Simulation summary

SrLaAlGeO6 (P4/nmm), interstitial Ru atom
functional: r2SCAN, against HSE06's band edges
donor ionization energy: 2.39 eV
trap depth of the deepest defect level, relative to the nearest band edge: 2.39 eV

bixbyite In2O3 (Ia-3), interstitial H atom
functional: a hydrogen-like model (on r2SCAN's band mass)
remark: a hydrogen-like estimate
donor ionization energy: 0.03 eV
trap depth of the deepest defect level, relative to the nearest band edge: 0.03 eV

K3HgInTeS3 (P21/c), missing Te atom
functional: r2SCAN, against HSE06's band edges
donor ionization energy: 1.68 eV
trap depth of the deepest defect level, relative to the nearest band edge: 0.70 eV

BiAs3O6 (P21), substitutional Ge on the As site
functional: r2SCAN+rVV10, against HSE06's band edges
remark: relaxed again to a b axis 7% shorter than its try's
donor ionization energy: 2.34 eV
acceptor charge transition level referenced to the VBM: 1.83 eV
trap depth of the deepest defect level, relative to the nearest band edge: 1.83 eV

BiSbO3 (P21/c), substitutional Sn on the Sb site
functional: r2SCAN, against HSE06's band edges
donor ionization energy: 1.91 eV
acceptor charge transition level referenced to the VBM: 1.47 eV
trap depth of the deepest defect level, relative to the nearest band edge: 1.47 eV

Y2(CN2)3 (C2/m), interstitial H
functional: r2SCAN, against HSE06's band edges
donor ionization energy: 1.21 eV
trap depth of the deepest defect level, relative to the nearest band edge: 1.21 eV
acceptor charge transition level referenced to the VBM: 2.35 eV
ΔE_form(H_i, q = +1) at the VBM: -0.64 eV

CdTe (Pnnm), substitutional Sb on the Te site
functional: r2SCAN+rVV10, against HSE06's band edges
donor ionization energy: 1.06 eV
acceptor charge transition level referenced to the VBM: 0.54 eV
trap depth of the deepest defect level, relative to the nearest band edge: 0.54 eV
E_peak of the acceptor emission: 0.88 eV
classical barrier for nonradiative carrier capture: 0.72 eV

Al28SiC20 (R-3), interstitial H atom
functional: r2SCAN, against HSE06's band edges
donor ionization energy: 0.77 eV
acceptor charge transition level referenced to the VBM: 1.26 eV
trap depth of the deepest defect level, relative to the nearest band edge: 0.77 eV
formation energy of interstitial H⁺ with the Fermi level at the valence band maximum (H2 gas reference): 0.22 eV

coesite (SiO2) (C2/c), interstitial F atom
functional: r2SCAN, against HSE06's band edges
donor ionization energy: 7.04 eV
acceptor charge transition level referenced to the VBM: 1.76 eV
trap depth of the deepest defect level, relative to the nearest band edge: 1.76 eV

MgZnTe2 (I-42d), interstitial H atom
functional: r2SCAN, against HSE06's band edges
donor ionization energy: 1.50 eV
acceptor charge transition level referenced to the VBM: 1.22 eV
trap depth of the deepest defect level, relative to the nearest band edge: 1.22 eV
ΔE_form(H_i, q = +1) at the VBM: 0.83 eV

Mg4ZnO5 (I4/m), substitutional Cr on the Mg site
functional: r2SCAN, against HSE06's band edges
donor ionization energy: 0.75 eV
depth of the deepest Cr level: 0.80 eV

BeAl27C20As (Cm), interstitial H atom
functional: r2SCAN, against HSE06's band edges
donor ionization energy: 0.59 eV
acceptor charge transition level referenced to the VBM: 0.72 eV
trap depth of the deepest defect level, relative to the nearest band edge: 0.59 eV
formation energy of interstitial H⁺ with the Fermi level at the valence band maximum (H2 gas reference): 0.47 eV

In6Al6SbAs11 (P2221), interstitial H atom
functional: r2SCAN+rVV10, against HSE06's band edges
donor ionization energy: 0.68 eV
acceptor charge transition level referenced to the VBM: 0.65 eV
trap depth of the deepest defect level, relative to the nearest band edge: 0.65 eV
ΔE_form(H_i, q = +1) at the VBM: 1.21 eV

K3Na2In4I9 (I4/mmm), interstitial H atom
functional: r2SCAN+rVV10, against HSE06's band edges
donor ionization energy: 1.49 eV
acceptor charge transition level referenced to the VBM: 0.39 eV
trap depth of the deepest defect level, relative to the nearest band edge: 0.39 eV
ΔE_form(H_i, q = +1) at the VBM: 1.59 eV

Mg2GeO4 (P4122), interstitial Cl atom
functional: r2SCAN, against HSE06's band edges
donor ionization energy: 1.86 eV
acceptor charge transition level referenced to the VBM: 3.80 eV
trap depth of the deepest defect level, relative to the nearest band edge: 1.86 eV

BaLaCuTe3 (Cmcm), interstitial H
functional: r2SCAN, against HSE06's band edges
donor ionization energy: 0.72 eV
acceptor charge transition level referenced to the VBM: 0.87 eV
trap depth of the deepest defect level, relative to the nearest band edge: 0.69 eV

Mg3ZnO4 (P4/mmm), Cr on Mg's site
functional: r2SCAN, against HSE06's band edges
donor ionization energy: 0.44 eV
depth of the deepest Cr level: 0.48 eV

Na3Li3Sb2 (P3m1), interstitial H atom
functional: r2SCAN+rVV10, against HSE06's band edges
donor ionization energy: 1.08 eV
acceptor charge transition level referenced to the VBM: 0.36 eV
trap depth of the deepest defect level, relative to the nearest band edge: 0.36 eV
ΔE_form(H_i, q = +1) at the VBM: 0.96 eV

3C-SiC (F-43m), interstitial H
functional: r2SCAN+rVV10, against HSE06's band edges
donor ionization energy: 0.43 eV
acceptor charge transition level referenced to the VBM: 1.79 eV
trap depth of the deepest defect level, relative to the nearest band edge: 0.43 eV
ΔE_form(H_i, q = +1) at the VBM: 1.26 eV

Ba2HfO4 (I4/mmm), substitutional N on the O site
functional: r2SCAN, against HSE06's band edges
donor ionization energy: 3.56 eV
acceptor charge transition level referenced to the VBM: 1.96 eV
depth of the deepest N level: 1.96 eV

ilmenite-type CuVO3 (R-3), interstitial H atom
functional: r2SCAN, against HSE06's band edges
donor ionization energy: 0.55 eV
trap depth of the deepest defect level, relative to the nearest band edge: 0.55 eV
ΔE_form(H_i, q = +1) at the VBM: 0.10 eV

Al2GeTe (I-42d), interstitial H
functional: r2SCAN+rVV10, against HSE06's band edges
donor ionization energy: 0.97 eV
acceptor charge transition level referenced to the VBM: 0.65 eV
trap depth of the deepest defect level, relative to the nearest band edge: 0.65 eV
ΔE_form(H_i, q = +1) at the VBM: 0.82 eV

Ca3LaAs3 (R3c), interstitial H
functional: r2SCAN+rVV10, against HSE06's band edges
donor ionization energy: 0.70 eV
acceptor charge transition level referenced to the VBM: 0.33 eV
trap depth of the deepest defect level, relative to the nearest band edge: 0.33 eV
ΔE_form(H_i, q = +1) at the VBM: 0.97 eV

Cu2CdSiSe4 (I-42m), interstitial H atom
functional: r2SCAN, against HSE06's band edges
donor ionization energy: 0.61 eV
acceptor charge transition level referenced to the VBM: 0.91 eV
trap depth of the deepest defect level, relative to the nearest band edge: 0.61 eV
ΔE_form(H_i, q = +1) at the VBM: 1.02 eV

CuBe2AlTe4 (I-42m), interstitial H atom
functional: r2SCAN, against HSE06's band edges
donor ionization energy: 1.72 eV
acceptor charge transition level referenced to the VBM: 0.63 eV
trap depth of the deepest defect level, relative to the nearest band edge: 0.63 eV
ΔE_form(H_i, q = +1) at the VBM: 1.41 eV

Li3Zn4In2AlS10 (P1), substitutional P on the S site
functional: r2SCAN+rVV10, against HSE06's band edges
donor ionization energy: 2.64 eV
dopant acceptor level above the VBM: 0.68 eV
trap depth of the deepest defect level, relative to the nearest band edge: 0.68 eV

BeTe (F-43m), interstitial H atom
functional: r2SCAN, against HSE06's band edges
donor ionization energy: 1.82 eV
acceptor charge transition level referenced to the VBM: 0.87 eV
trap depth of the deepest defect level, relative to the nearest band edge: 0.87 eV
ΔE_form(H_i, q = +1) at the VBM: 1.55 eV

NbTeSeI2 (P1), interstitial H atom
functional: r2SCAN+rVV10, against HSE06's band edges
donor ionization energy: 1.31 eV
acceptor charge transition level referenced to the VBM: 0.67 eV
trap depth of the deepest defect level, relative to the nearest band edge: 0.67 eV
formation energy of interstitial H⁺ with the Fermi level at the valence band maximum (H2 gas reference): 1.33 eV

Cu2BeGeS4 (I-42m), interstitial H
functional: r2SCAN, against HSE06's band edges
donor ionization energy: 0.60 eV
acceptor charge transition level referenced to the VBM: 0.93 eV
trap depth of the deepest defect level, relative to the nearest band edge: 0.60 eV
formation energy of interstitial H⁺ with the Fermi level at the valence band maximum (H2 gas reference): 1.18 eV

KNi2GaO6 (P-31m), substitutional Co on the Ni site
functional: r2SCAN, against HSE06's band edges
donor ionization energy: 2.17 eV
acceptor charge transition level referenced to the VBM: 2.36 eV
trap depth of the deepest defect level, relative to the nearest band edge: 0.97 eV
E_peak of the acceptor emission: 2.15 eV
classical barrier for nonradiative carrier capture: 39.02 eV

Pb2O3 (P21/c), missing Pb atom
functional: r2SCAN+rVV10, against HSE06's band edges
donor ionization energy: 0.78 eV
acceptor charge transition level referenced to the VBM: 1.12 eV
trap depth of the deepest defect level, relative to the nearest band edge: 0.78 eV

tetragonal ZnP2, substitutional Si on the P site
functional: r2SCAN, against HSE06's band edges
donor ionization energy: 1.86 eV
acceptor charge transition level referenced to the VBM: 0.81 eV
trap depth of the deepest defect level, relative to the nearest band edge: 0.81 eV
E_peak of the acceptor emission: 1.18 eV
classical barrier for nonradiative carrier capture: 2.18 eV